Simulation summary

| crystal | symmetry | system | functional | typical Zr–Zr NN distance [Å] | typical nearest-neighbor distance from Zr to Al [Å] | typical nearest-neighbor distance from Zr to Ni [Å] | typical Al–Al NN distance [Å] | typical nearest-neighbor distance from Al to Ni [Å] | typical Ni–Ni NN distance [Å] |
|---|---|---|---|---|---|---|---|---|---|
| NiAl | Pm-3m, No. 221 | Zr randomly substituted for Al, concentration 12% on the aluminum sublattice, 6.1 per 100 sites overall | DFT (PBEsol) | 3.65 | 2.90 | 2.56 | 2.84 | 2.46 | 2.81 |